{"formula": "OsSi", "sg": "Pm-3m", "case": "free-standing 0.57 nm diameter [100] nanowire, 6 atoms per repeat, as Os3Si3, 300 K, current along the wire", "xc": "PBEsol on rescaled r2SCAN geometries", "remark": "not checked against measurements; functionals differ widely on its moments; its moments gain little, and may vanish with more k-points; very sensitive to the Fermi level", "ballistic conductance (Fermi level shifted by -0.2 eV) [G₀]": 2.34, "ballistic conductance (Fermi level shifted by -0.1 eV) [G₀]": 2.64, "ballistic conductance (Fermi level shifted by +0.1 eV) [G₀]": 4.95, "ballistic conductance (Fermi level shifted by +0.2 eV) [G₀]": 5.01}
{"formula": "Rh", "sg": "#225", "case": "isolated [110] nanowire with a diameter of 1.67 nm, made, 43 atoms per unit cell, T = 300 K, transport along the wire axis", "xc": "RPBE on rescaled r2SCAN geometries", "remark": "not checked against measurements; functionals differ widely on its moments", "ballistic conductance [G₀]": 44.7, "ballistic conductance per cross-sectional area [×10¹⁵ S/m²]": 1.54, "ratio to the bulk's ballistic conductance per area": 0.679, "ratio to the bulk's conductivity (at the same constant relaxation time)": 0.397}
{"formula": "Os2Al3 intermetallic", "sg": "#139", "case": "isolated [100] nanowire with a diameter of 1.06 nm, made, 20 atoms per unit cell, composition Al12Os8, T = 300 K, transport along the wire axis", "xc": "r2SCAN meta-GGA", "remark": "not checked against measurements; magnetic here, unlike the bulk, perhaps spuriously; functionals differ widely on its moments", "ballistic conductance (Fermi level shifted by -0.2 eV) [G₀]": 7.89, "ballistic conductance (Fermi level shifted by -0.1 eV) [G₀]": 7.73, "ballistic conductance (Fermi level shifted by +0.1 eV) [G₀]": 8.15, "ballistic conductance (Fermi level shifted by +0.2 eV) [G₀]": 8.36}
{"formula": "Al3Ti", "sg": "I4/mmm", "case": "free-standing 0.94 nm diameter [110] nanowire, D022 structure, 24 atoms per repeat, as Al18Ti6, 300 K, current along the wire", "xc": "r2SCAN meta-GGA", "remark": "not checked against measurements; magnetic here, unlike the bulk, perhaps spuriously; another spin state competes", "ballistic conductance (Fermi level shifted by -0.2 eV) [G₀]": 3.13, "ballistic conductance (Fermi level shifted by -0.1 eV) [G₀]": 2.15, "ballistic conductance (Fermi level shifted by +0.1 eV) [G₀]": 3.05, "ballistic conductance (Fermi level shifted by +0.2 eV) [G₀]": 3.55}
{"formula": "TaN", "sg": "Fm-3m", "case": "free-standing 0.99 nm diameter [100] nanowire, 32 atoms per repeat, as Ta16N16, 300 K, current along the wire", "xc": "r2SCAN meta-GGA", "remark": "not checked against measurements; magnetic here, unlike the bulk, perhaps spuriously; functionals differ widely on its moments", "ballistic conductance [G₀]": 8.54, "ballistic conductance per cross-sectional area [×10¹⁵ S/m²]": 0.855, "ratio to the bulk's ballistic conductance per area": 0.576, "ratio to the bulk's conductivity (at the same constant relaxation time)": 0.337, "share of the ballistic conductance in the majority spin channel [%]": 48}
{"formula": "Ru2Al3 intermetallic", "sg": "#139", "case": "isolated [110] nanowire with a diameter of 0.44 nm, made, 5 atoms per unit cell, composition Al3Ru2, T = 300 K, transport along the wire axis", "xc": "PBEsol + non-self-consistent spin-orbit coupling on rescaled r2SCAN geometries", "remark": "not checked against measurements; functionals differ widely on its moments; its moments gain little, and may vanish with more k-points", "ballistic conductance (Fermi level shifted by -0.2 eV) [G₀]": 2.31, "ballistic conductance (Fermi level shifted by -0.1 eV) [G₀]": 1.38, "ballistic conductance (Fermi level shifted by +0.1 eV) [G₀]": 1.63, "ballistic conductance (Fermi level shifted by +0.2 eV) [G₀]": 1.05}
{"formula": "tantalum nitride (Ta2N)", "sg": "#164", "case": "isolated [0001] nanowire with a diameter of 0.65 nm, made, 12 atoms per unit cell, composition Ta8N4, T = 300 K, transport along the wire axis", "xc": "PBEsol on rescaled r2SCAN geometries", "remark": "not checked against measurements", "ballistic conductance (Fermi level shifted by -0.2 eV) [G₀]": 1.34, "ballistic conductance (Fermi level shifted by -0.1 eV) [G₀]": 1.05, "ballistic conductance (Fermi level shifted by +0.1 eV) [G₀]": 1.30, "ballistic conductance (Fermi level shifted by +0.2 eV) [G₀]": 2.41}
{"formula": "tantalum silicide (Ta2Si)", "sg": "#140", "case": "isolated [110] nanowire with a diameter of 0.65 nm, made, 18 atoms per unit cell, composition Ta12Si6, T = 300 K, transport along the wire axis", "xc": "PBEsol on rescaled r2SCAN geometries", "remark": "not checked against measurements", "ballistic conductance [G₀]": 1.76, "ballistic conductance per cross-sectional area [×10¹⁵ S/m²]": 0.415, "ratio to the bulk's ballistic conductance per area": 1.06, "ratio to the bulk's conductivity (at the same constant relaxation time)": 1.01, "share of the ballistic conductance in the better-conducting spin channel [%]": 50}